{"compound": "GeSb2Se2Te2", "system": "two-dimensional structure, isotropic in-plane strain of +1.5%", "method": "PBE", "remark": "doubtful", "CBM depth below vacuum [eV]": 5.5}
{"compound": "SnZrTiS6", "system": "sheet", "method": "r2SCAN", "CBM depth below vacuum [eV]": 5.9}
{"compound": "GeSe", "system": "sheet", "method": "LDA", "CBM depth below vacuum [eV]": 3.6}
{"compound": "SnSSe", "system": "two-dimensional structure, lattice parameters set to PtSSe values", "method": "PBEsol", "CBM depth below vacuum [eV]": 5.0}
{"compound": "WSeTe", "system": "two-dimensional structure", "method": "r2SCAN", "CBM depth below vacuum [eV]": 3.7}
{"compound": "HfSnS4", "system": "two-dimensional structure", "method": "optB88-vdW", "CBM depth below vacuum [eV]": 6.4}
{"compound": "CdI2", "system": "two-dimensional structure, isotropic in-plane strain of +3%", "method": "PBEsol", "CBM depth below vacuum [eV]": 3.9}
{"compound": "As2Se3", "system": "sheet", "method": "r2SCAN", "CBM depth below vacuum [eV]": 3.9}